Calculated properties

## single Ti atom adsorbed on Nb(110)
r²SCAN+rVV10 results
remark: functionals disagree on its spin
nearest-neighbour distance to Nb at the preferred adsorption site: 2.58 Å
vertical distance above the outermost atom of the clean surface, at the minimum-energy site: 1.90 Å
Bader charge at the most stable site: 0.45 e
Hirshfeld spin moment (absolute value) of the adsorbed atom at its global-minimum adsorption site: 1.51 Bohr magnetons